{"compound": "LaPdPb intermetallic", "space_group": "P-62m", "method": "PBEsol + SOC", "resistivity ρ at 300 K [micro-ohm cm]": 51.0}
{"compound": "Ag1 Ga1 Se1 Te1", "space_group": "Cc", "method": "HSE06 + SOC", "conductivity-to-relaxation-time ratio (undoped, most conductive direction, 600 K) [×10¹⁸ per Ω m s]": 2.4e-05, "conductivity-to-relaxation-time ratio (undoped, most conductive direction, 900 K) [×10¹⁸ per Ω m s]": 0.0023, "undoped σ/τ along the second-best conducting axis at 600 K [×10¹⁸ per Ω m s]": 2.1e-05, "undoped σ/τ along the second-best conducting axis at 900 K [×10¹⁸ per Ω m s]": 0.0021, "undoped electrical conductivity over relaxation time along the third principal axis at 600 K [×10¹⁸ per Ω m s]": 2e-05, "undoped electrical conductivity over relaxation time along the third principal axis at 900 K [×10¹⁸ per Ω m s]": 0.0021}
{"compound": "ordered In0.875Al0.125As", "space_group": "F-43m", "system": "temperature: 300 K", "method": "r²SCAN+rVV10", "lattice thermal conductivity [W m-1 K-1]": 16, "lattice thermal conductivity without isotope scattering [W m-1 K-1]": 16, "κ_lat (grain size 100 nm) [W m-1 K-1]": 5.3, "phononic thermal diffusivity [mm²/s]": 11, "volumetric specific heat at constant volume [MJ/(m³ K)]": 1.43, "anharmonic phonon linewidth as a percentage of phonon frequency (weighted by heat capacity)": 0.81}
{"compound": "La3Mg2Ag3In intermetallic", "space_group": "Amm2", "method": "DFT-r2SCAN", "λ_ep": 0.65, "partial λ of the lowest three phonon branches relative to λ_tot [%]": 31, "superconducting T_c [K]": 1.9, "anisotropic superconducting transition temperature [K]": 2.0, "T_c^McMillan [K]": 2.1, "Allen-Dynes superconducting critical temperature [K]": 2.2}